DFT results

trigonal AuCuSn2 [P-3m1, No. 164]; GGA-PBE; DOS within ~0.2 eV of E_F 0.340 states/eV per atom; average Fermi velocity 11.04 10⁵ m/s